Calculated properties

r2SCAN meta-GGA gives the Ta-Ir compound TaIr7 (P4/mmm, tetragonal) a calculated energy band gap of 0.00 eV.
r²SCAN+rVV10 gives Ba2HfSnO6 (barium hafnium tin oxide) (Fm-3m, cubic) a calculated energy band gap of 4.95 eV.